DFT results

- Si2CGe (C2): HSE06 (remark: doubtful: it includes the strain energy of another functional's geometry) enthalpy of formation 0.18 eV/atom
- ReSeTe (F-43m): LDA (remark: doubtful: it includes the strain energy of another functional's geometry) enthalpy of formation -0.27 eV/atom